- W(110) with adsorbed CH$_{3}$CH$_{2}$CH$_{2}$C: rev-vdW-DF2 net Bader charge on the adsorbate -0.95 e, work function change on adsorption (one adsorbate per 1.14 nm²) -0.51 eV, highest harmonic wavenumber of the adsorbate 3013 cm-1
- C2 adsorbed on Ru(0001) precovered with 7.9 O per nm², 1.02 nm² cell: rev-vdW-DF2 (remark: the layer rearranges into a higher form than its reference, and a lower one may exist) net Bader charge on the adsorbate -0.79 e, work function change on adsorption 0.15 eV, highest harmonic wavenumber of the adsorbate 1395 cm-1
- NF3 adsorbed on amorphous HfO2 with 6.7 OH per nm², coverage 0.84 per nm², intact: r2SCAN+rVV10 (remark: one small patch, and a learned potential made the glass) net Bader charge on the adsorbate -0.03 e, vacuum level shift on adsorption -0.06 eV
- Ta(HF)(NH)F$_{2}$_ad on N-term. ε-TaN(10$\bar{1}$1): rev-vdW-DF2 (remark: some starts fell apart, so it may be short-lived) net Bader charge on the adsorbate -0.59 e, work function change on adsorption (one adsorbate per 1.12 nm²) -0.46 eV, highest harmonic wavenumber of the adsorbate 3613 cm-1
- MoO$_{2}$Cl$_{2}$ on the bare p(2×2)-reconstructed Si(100) surface with buckled dimers, associative (non-dissociative) adsorption at 0.85 nm⁻²: r2SCAN+rVV10 (remark: at best metastable, as a reacted form is lower in r2SCAN+rVV10; some Bader basins are ill defined) net Bader charge on the adsorbate -1.83 e
- cyclo[C(CH3)CH2CH2CH2CH2] adsorbed on Si-terminated ZrSi2(021) (axes c < a < b): rev-vdW-DF2 net Bader charge on the adsorbate -0.66 e, work function change on adsorption (one adsorbate per 0.92 nm²) -0.72 eV, highest harmonic wavenumber of the adsorbate 3005 cm-1
- CHCN adsorbed on Al-terminated RuAl(100): rev-vdW-DF2 net Bader charge on the adsorbate -1.67 e, work function change on adsorption (one adsorbate per 1.07 nm²) 0.43 eV, highest harmonic wavenumber of the adsorbate 3049 cm-1
- CO adsorbed on GaN(0001) with NH$_{2}$ on 3/4 of the top Ga atoms and NH$_{3}$ on the remaining 1/4, associative (non-dissociative) adsorption at 0.95 nm⁻²: r2SCAN+rVV10 (remark: the slab has an unscreened polarization field) net Bader charge on the adsorbate -0.02 e, vacuum level shift on adsorption 0.03 eV
- EtOH adsorbed on hydroxylated rutile SnO2(110), with 4.7 terminal OH and 4.7 bridging OH per nm², associative (non-dissociative) adsorption at 0.78 nm⁻²: r2SCAN+rVV10 net Bader charge on the adsorbate 0.01 e, vacuum level shift on adsorption 0.05 eV
- SiMe3(OMe) adsorbed on fluorinated α-Al2O3(0001), with 15.3 bridging F per nm², associative (non-dissociative) adsorption at 0.73 nm⁻²: r2SCAN+rVV10 net Bader charge on the adsorbate 0.03 e, vacuum level shift on adsorption -0.21 eV
- cyclo[C(CH)CCHCHCH] adsorbed on Al/Sc-terminated Al3Sc(111): rev-vdW-DF2 net Bader charge on the adsorbate -2.71 e, work function change on adsorption (one adsorbate per 1.16 nm²) -0.18 eV, highest harmonic wavenumber of the adsorbate 3126 cm-1
- ZrCl$_{4}$ adsorbed on diamond(100)-(2×1) with one H on each dimer atom, associative (non-dissociative) adsorption at 0.99 nm⁻²: r2SCAN+rVV10 net Bader charge on the adsorbate -0.01 e, vacuum level shift on adsorption 0.05 eV
- SiN(CH$_{3}$)$_{2}$* on mixed Ru/Si-terminated RuSi(110) (CsCl structure): rev-vdW-DF2 net Bader charge on the adsorbate 0.60 e, work function change on adsorption (one adsorbate per 0.97 nm²) -1.06 eV, highest harmonic wavenumber of the adsorbate 3014 cm-1
- Mo(111) with adsorbed SiH$_{2}$F: rev-vdW-DF2 net Bader charge on the adsorbate -0.78 e, work function change on adsorption (one adsorbate per 1.2 nm²) 0.18 eV, highest harmonic wavenumber of the adsorbate 1414 cm-1
- CHCHCC adsorbed on Si/Ti-terminated C54-TiSi2(131) (axes a < b < c): rev-vdW-DF2 net Bader charge on the adsorbate -2.93 e, work function change on adsorption (one adsorbate per 1.11 nm²) 0.08 eV, highest harmonic wavenumber of the adsorbate 3057 cm-1
- MoF$_{6}$ on clean anatase TiO$_{2}$(101), associative (non-dissociative) adsorption at 0.86 nm⁻²: r2SCAN+rVV10 (remark: at best metastable, as a reacted form is lower in r2SCAN+rVV10) net Bader charge on the adsorbate -0.25 e, vacuum level shift on adsorption 0.71 eV
- fluorinated m-ZrO$_{2}$($\bar{1}$11) (18.0 F/nm²) with adsorbed CH$_{4}$, associative (non-dissociative) adsorption at 0.75 nm⁻²: r2SCAN+rVV10 (remark: the surface is metastable, as it has a lower form) net Bader charge on the adsorbate 0.02 e, vacuum level shift on adsorption -0.12 eV
- CH3C(CH2)O adsorbed on Cu(111): rev-vdW-DF2 net Bader charge on the adsorbate -0.50 e, work function change on adsorption (one adsorbate per 0.9 nm²) -0.70 eV, highest harmonic wavenumber of the adsorbate 3095 cm-1
- N(CH3)2 adsorbed on Hf/N-terminated HfN(100): rev-vdW-DF2 (remark: the program warned about an electronic state) net Bader charge on the adsorbate -0.64 e, work function change on adsorption (one adsorbate per 1.03 nm²) 0.06 eV, highest harmonic wavenumber of the adsorbate 2896 cm-1
- N(ads) on Rh(111) predosed with F to 11.9 atoms per nm², slab cell with a surface area of 1.01 nm²: rev-vdW-DF2 net Bader charge on the adsorbate -0.52 e, work function change on adsorption 0.20 eV, highest harmonic wavenumber of the adsorbate 548 cm-1
- Ti(cyclo[CCHCHCHCH])Cp adsorbed on Al-terminated Al3Ti(110): rev-vdW-DF2 net Bader charge on the adsorbate -0.65 e, work function change on adsorption (one adsorbate per 1.87 nm²) -0.22 eV, highest harmonic wavenumber of the adsorbate 3159 cm-1
- NH2NH adsorbed on Ir(111) precovered with 7.8 F per nm², 1.03 nm² cell: rev-vdW-DF2 net Bader charge on the adsorbate 0.12 e, work function change on adsorption -0.85 eV, highest harmonic wavenumber of the adsorbate 3217 cm-1
- MeSH adsorbed on bare Cu2O(111), associative (non-dissociative) adsorption at 0.81 nm⁻²: r2SCAN+rVV10 net Bader charge on the adsorbate 0.16 e, vacuum level shift on adsorption -0.67 eV
- imidazole adsorbed on bare β-Mo2N(001), coverage 0.69 per nm², intact: r2SCAN+rVV10 (remark: the surface is metastable, as it has a lower form) net Bader charge on the adsorbate -0.93 e, work function change on adsorption -0.16 eV